DFT results

rVV10 predicts that cubic perovskite O3PbTi (optimization started from an orthorhombic Pmmm cell) (remark: doubtful: it includes the strain energy of another functional's geometry) has an energy relative to the I4/m phase of -9.79 meV per atom.
PBE+D2 gives rutile O2V (remark: doubtful: it includes the strain energy of another functional's geometry) an energy relative to the I4/m phase of -74.66 meV per atom.
PET-OMat-S (machine-learned potential) predicts that NbCl5 (space group Immm) (remark: doubtful: it includes the strain energy of another functional's geometry) has an energy relative to the I4/m phase of 337.8 meV per atom.
PET-MAD-S 1.6 (machine-learned potential) predicts that O3-NiO2 (initial structure: C2/m) (remark: doubtful: it includes the strain energy of another functional's geometry) has an energy relative to the I4/m phase of -66.04 meV per atom.